Formula  Symmetry  Functional  Theoretical E$_{gap}$ [eV]
LaPdAuSn  P6$_{3}$mc  HSE06  0.00